First-principles data

Calculations on C2H6 adsorbed on Rh(100) with RPBE//rev-vdW-DF2 (remark: the same calculation in rev-vdW-DF2 missed its lab check) yield an energy of adsorption (negative = exothermic) of 0.21 eV and a formation energy referenced to gas-phase CH4 and H2 of 1.04 eV. With optB88-vdW//rev-vdW-DF2, we obtain for adsorbed Cl atom on the Si-terminated (112) surface of tetragonal MoSi2 carrying 2.4 preadsorbed (CH3)3CN per nm² (in-plane cell area 1.65 nm²) (remark: the same calculation in rev-vdW-DF2 missed its lab check on clean surfaces) an energy of adsorption (negative = exothermic) of -3.76 eV.